Relaxed structures from a DFT study of CH3CHCH2 adsorbed on Si-terminated IrSi(011) (axes b < a < c) precovered with 15.3 Si per nm²

They can include metastable forms and reference structures, such as a clean host or a free molecule. Learned potentials proposed many of the starting structures, and made any amorphous part.

A slab (C3H6Ir48Si72), relaxed in rev-vdW-DF2 with the first 48 atoms held:
129
Lattice="13.176 0 0 -5.5698 11.9409 0 0 0 27.5" pbc="T T F"
Si 6.923 2.416 6
Si -0.296 2.818 6
Si 2.237 5.401 6
Si 8.194 5.803 6
Si -2.449 8.386 6
Si 3.507 8.788 6
Si 6.04 11.371 6
Si -1.179 11.774 6
Ir 0.398 0.6 6.788
Ir 4.62 2.107 6.788
Ir 8.888 3.585 6.788
Ir -0.066 5.092 6.788
Ir 4.201 6.571 6.788
Ir 8.423 8.078 6.788
Ir -0.485 9.556 6.788
Ir 3.737 11.063 6.788
Ir 6.696 0.194 7.05
Ir 10.963 1.672 7.05
Ir 2.009 3.179 7.05
Ir 6.277 4.657 7.05
Ir -2.677 6.164 7.05
Ir 1.59 7.643 7.05
Ir 5.812 9.15 7.05
Ir -3.096 10.628 7.05
Si 2.703 0.961 7.837
Si 8.66 1.364 7.837
Si 11.193 3.947 7.837
Si 3.973 4.349 7.837
Si 6.506 6.932 7.837
Si -0.713 7.334 7.837
Si 1.82 9.917 7.837
Si 7.777 10.319 7.837
Si 12.434 0.724 8.916
Si 5.215 1.126 8.916
Si 7.747 3.709 8.916
Si 0.528 4.111 8.916
Si 3.061 6.694 8.916
Si 9.018 7.096 8.916
Si -1.625 9.68 8.916
Si 4.331 10.082 8.916
Ir 10.131 0.415 9.704
Ir 1.222 1.894 9.704
Ir 5.444 3.401 9.704
Ir 9.712 4.879 9.704
Ir 0.758 6.386 9.704
Ir 5.025 7.864 9.704
Ir -3.929 9.371 9.704
Ir 0.339 10.849 9.704
Ir 2.83 4.491 9.925
Ir 6.641 10.448 9.941
Ir 3.31 0.006 10.002
Ir 7.529 1.508 9.996
Ir -1.358 3.001 9.963
Ir 7.106 5.962 10.036
Ir -1.845 7.486 10.014
Ir 2.437 8.947 9.958
Si 3.486 2.312 10.693
Si 9.519 2.661 10.671
Si -1.194 5.288 10.701
Si 7.298 8.263 10.717
Si 0.181 8.601 10.704
Si 2.616 11.219 10.74
Si 4.806 5.62 10.755
Si -4.573 11.601 10.75
Si 0.141 1.992 11.823
Si 8.535 4.958 11.832
Si 1.349 5.429 11.821
Si 3.921 7.994 11.824
Si -0.829 10.933 11.816
Si 5.171 11.323 11.788
Si 6.027 2.454 11.853
Si -3.355 8.31 11.858
Ir 10.966 1.641 12.481
Ir 6.68 0.167 12.643
Ir 2.087 3.234 12.634
Ir 5.875 9.203 12.642
Ir -3.127 10.615 12.585
Ir 4.08 1.191 12.71
Ir -0.594 4.133 12.722
Ir -2.693 6.081 12.724
Ir 1.62 7.689 12.67
Ir -1.089 8.648 12.726
Ir 8.296 2.673 12.761
Ir 3.649 5.785 12.839
Ir 7.864 7.163 12.781
Ir 3.236 10.194 12.842
Ir 6.252 4.702 12.875
Ir 7.467 11.754 12.917
Si 9.114 0.497 13.508
Si 0.866 9.904 13.546
Si 4.326 3.472 13.61
Si 10.36 3.727 13.61
Si -0.413 6.467 13.601
Si 8.189 9.478 13.629
Si 1.831 1.011 13.693
Si 5.591 6.976 13.66
Si 12.053 1.342 14.679
Si 7.835 4.135 14.75
Si 2.196 4.231 14.904
Si 1.992 6.694 14.873
Si 5.009 9.221 14.905
Si -0.102 3.587 15.03
Si 9.669 5.787 15.009
Si -2.847 10.432 15.011
Si 6.455 0.35 15.07
Si 2.665 8.947 15.059
Si 4.409 1.439 15.212
Si -0.947 9.038 15.21
Si 8.223 1.83 15.302
Si 7.999 7.432 15.289
Si 6.699 10.864 15.251
Si 5.744 4.985 15.369
Si 10.38 2.547 15.87
Si 2.368 0.625 15.979
Si -0.138 6.927 15.973
Si 0.922 10.18 16.143
Si 4.087 3.561 16.196
Si 5.798 7.213 16.174
Si 8.48 9.537 16.165
Si -1.522 5.116 16.321
C 10.36 3.159 17.695
H 9.312 3.467 17.857
C -1.883 4.347 18.023
H 10.537 2.292 18.357
H -0.91 3.959 18.376
H 9.764 5.744 18.709
C -2.471 5.295 19.069
H -1.777 6.116 19.304
H 10.481 4.76 20.007

A slab (C3H6Ir48Si72), relaxed in rev-vdW-DF2 with the first 48 atoms held:
129
Lattice="13.176 0 0 -5.5698 11.9409 0 0 0 27.5" pbc="T T F"
Si 6.923 2.416 6
Si -0.296 2.818 6
Si 2.237 5.401 6
Si 8.194 5.803 6
Si -2.449 8.386 6
Si 3.507 8.788 6
Si 6.04 11.371 6
Si -1.179 11.774 6
Ir 0.398 0.6 6.788
Ir 4.62 2.107 6.788
Ir 8.888 3.585 6.788
Ir -0.066 5.092 6.788
Ir 4.201 6.571 6.788
Ir 8.423 8.078 6.788
Ir -0.485 9.556 6.788
Ir 3.737 11.063 6.788
Ir 6.696 0.194 7.05
Ir 10.963 1.672 7.05
Ir 2.009 3.179 7.05
Ir 6.277 4.657 7.05
Ir -2.677 6.164 7.05
Ir 1.59 7.643 7.05
Ir 5.812 9.15 7.05
Ir -3.096 10.628 7.05
Si 2.703 0.961 7.837
Si 8.66 1.364 7.837
Si 11.193 3.947 7.837
Si 3.973 4.349 7.837
Si 6.506 6.932 7.837
Si -0.713 7.334 7.837
Si 1.82 9.917 7.837
Si 7.777 10.319 7.837
Si 12.434 0.724 8.916
Si 5.215 1.126 8.916
Si 7.747 3.709 8.916
Si 0.528 4.111 8.916
Si 3.061 6.694 8.916
Si 9.018 7.096 8.916
Si -1.625 9.68 8.916
Si 4.331 10.082 8.916
Ir 10.131 0.415 9.704
Ir 1.222 1.894 9.704
Ir 5.444 3.401 9.704
Ir 9.712 4.879 9.704
Ir 0.758 6.386 9.704
Ir 5.025 7.864 9.704
Ir -3.929 9.371 9.704
Ir 0.339 10.849 9.704
Ir 2.829 4.492 9.925
Ir 6.641 10.448 9.94
Ir 3.31 0.006 10.002
Ir 7.529 1.507 9.998
Ir -1.359 3.003 9.96
Ir 7.106 5.962 10.034
Ir -1.843 7.486 10.011
Ir 2.435 8.945 9.961
Si 3.486 2.313 10.693
Si 9.515 2.663 10.671
Si -1.189 5.287 10.702
Si 7.299 8.262 10.716
Si 0.183 8.598 10.711
Si 2.615 11.217 10.745
Si -4.572 11.603 10.747
Si 4.806 5.619 10.752
Si 0.142 1.997 11.821
Si 8.53 4.954 11.828
Si 1.349 5.439 11.826
Si 3.916 7.997 11.824
Si -0.828 10.934 11.817
Si 5.167 11.319 11.785
Si 6.029 2.453 11.854
Si -3.354 8.311 11.854
Ir 10.962 1.638 12.459
Ir 6.682 0.169 12.648
Ir 2.086 3.24 12.636
Ir 5.875 9.204 12.638
Ir -3.128 10.615 12.585
Ir 4.079 1.191 12.708
Ir -0.597 4.136 12.732
Ir -2.696 6.082 12.696
Ir 1.623 7.694 12.703
Ir -1.089 8.65 12.731
Ir 8.302 2.674 12.771
Ir 3.654 5.787 12.827
Ir 7.863 7.164 12.781
Ir 6.253 4.699 12.871
Ir 3.238 10.198 12.852
Ir 7.467 11.754 12.912
Si 9.115 0.502 13.517
Si 4.324 3.474 13.608
Si 10.364 3.719 13.613
Si -0.424 6.467 13.606
Si 8.19 9.475 13.626
Si 0.861 9.911 13.554
Si 1.832 1.014 13.693
Si 5.589 6.974 13.655
Si 12.05 1.326 14.644
Si 7.83 4.148 14.752
Si 2.174 4.215 14.909
Si 1.955 6.671 14.904
Si 4.988 9.21 14.895
Si -0.126 3.585 15.049
Si 9.66 5.799 14.971
Si -2.855 10.434 15.011
Si 6.462 0.355 15.075
Si 2.643 8.922 15.055
Si 4.412 1.44 15.207
Si -0.958 9.041 15.217
Si 6.682 10.844 15.231
Si 8.222 1.853 15.326
Si 7.99 7.434 15.292
Si 5.733 4.988 15.364
Si 10.408 2.486 15.876
Si 2.371 0.628 15.979
Si -0.184 6.916 15.987
Si 0.917 10.179 16.144
Si 4.08 3.559 16.193
Si 5.788 7.214 16.172
Si 8.468 9.54 16.163
Si -1.585 5.107 16.323
H -0.361 2.239 17.796
C 10.718 2.881 17.752
C 11.014 4.388 17.984
H 11.662 0.927 18.112
C 11.854 1.998 18.281
H 9.781 2.605 18.267
H 10.106 4.931 18.291
H -1.414 4.522 18.782
H 11.982 2.155 19.365

A slab (C3H6Ir48Si72), relaxed in rev-vdW-DF2 with the first 48 atoms held:
129
Lattice="13.176 0 0 -5.5698 11.9409 0 0 0 27.5" pbc="T T F"
Si 6.923 2.416 6
Si -0.296 2.818 6
Si 2.237 5.401 6
Si 8.194 5.803 6
Si -2.449 8.386 6
Si 3.507 8.788 6
Si 6.04 11.371 6
Si -1.179 11.774 6
Ir 0.398 0.6 6.788
Ir 4.62 2.107 6.788
Ir 8.888 3.585 6.788
Ir -0.066 5.092 6.788
Ir 4.201 6.571 6.788
Ir 8.423 8.078 6.788
Ir -0.485 9.556 6.788
Ir 3.737 11.063 6.788
Ir 6.696 0.194 7.05
Ir 10.963 1.672 7.05
Ir 2.009 3.179 7.05
Ir 6.277 4.657 7.05
Ir -2.677 6.164 7.05
Ir 1.59 7.643 7.05
Ir 5.812 9.15 7.05
Ir -3.096 10.628 7.05
Si 2.703 0.961 7.837
Si 8.66 1.364 7.837
Si 11.193 3.947 7.837
Si 3.973 4.349 7.837
Si 6.506 6.932 7.837
Si -0.713 7.334 7.837
Si 1.82 9.917 7.837
Si 7.777 10.319 7.837
Si 12.434 0.724 8.916
Si 5.215 1.126 8.916
Si 7.747 3.709 8.916
Si 0.528 4.111 8.916
Si 3.061 6.694 8.916
Si 9.018 7.096 8.916
Si -1.625 9.68 8.916
Si 4.331 10.082 8.916
Ir 10.131 0.415 9.704
Ir 1.222 1.894 9.704
Ir 5.444 3.401 9.704
Ir 9.712 4.879 9.704
Ir 0.758 6.386 9.704
Ir 5.025 7.864 9.704
Ir -3.929 9.371 9.704
Ir 0.339 10.849 9.704
Ir -1.375 2.986 9.91
Ir 6.653 10.46 9.949
Ir 3.329 0.027 10.028
Ir 7.526 1.504 10.009
Ir 2.82 4.479 9.965
Ir 7.096 5.958 10.02
Ir -1.828 7.493 9.994
Ir 2.421 8.944 9.97
Si 3.498 2.315 10.747
Si 9.506 2.663 10.66
Si -1.151 5.245 10.74
Si 7.33 8.25 10.69
Si 0.174 8.605 10.741
Si -4.526 11.61 10.68
Si 4.809 5.604 10.759
Si 2.608 11.219 10.775
Si 0.14 2.125 11.774
Si 8.514 4.987 11.803
Si 1.348 5.494 11.849
Si 3.859 7.974 11.811
Si 5.15 11.333 11.778
Si 6.031 2.452 11.871
Si -3.37 8.39 11.855
Si -0.795 11.008 11.863
Ir 11.017 1.686 12.428
Ir -2.687 6.169 12.548
Ir 5.848 9.16 12.504
Ir 6.739 0.221 12.724
Ir -3.108 10.623 12.656
Ir 7.444 11.706 12.709
Ir 4.06 1.261 12.833
Ir 8.358 2.681 12.802
Ir 2.022 3.305 12.815
Ir 3.656 5.777 12.824
Ir 7.851 7.178 12.795
Ir 1.636 7.74 12.771
Ir -1.071 8.709 12.784
Ir 6.283 4.696 12.889
Ir 3.266 10.225 12.917
Ir -0.6 4.335 12.965
Si 10.326 3.866 13.422
Si 9.183 0.534 13.584
Si 1.712 0.973 13.563
Si 8.076 9.524 13.582
Si 0.865 9.962 13.619
Si 4.351 3.534 13.663
Si -0.422 6.593 13.679
Si 5.573 6.987 13.653
Si 12.073 1.157 14.568
Si 4.991 9.408 14.73
Si 0.459 3.087 14.792
Si 7.906 4.13 14.762
Si 9.599 5.864 14.81
Si 1.866 6.697 14.989
Si -2.838 10.183 15.03
Si 2.415 4.375 15.091
Si 2.655 8.905 15.088
Si 6.667 0.371 15.169
Si 4.694 1.563 15.254
Si 7.885 7.46 15.312
Si -0.939 8.845 15.334
Si 5.862 5.032 15.407
Si 8.505 1.865 15.478
Si 2.726 0.47 15.599
Si -1.613 4.511 15.573
Si 6.329 11.027 15.894
Si 8.299 9.612 16.05
Si -0.287 6.639 16.13
Si 5.665 7.269 16.145
Si 10.778 2.27 16.23
Si 0.914 10.136 16.169
Si 4.271 3.61 16.344
H 0.242 1.272 17.421
H 4.419 11.434 17.398
C 5.493 11.673 17.519
C 11.257 1.242 17.799
C -0.475 1.548 18.216
H -0.321 2.615 18.439
H 5.849 11.082 18.383
H 10.579 1.536 18.62
H -0.203 0.966 19.112
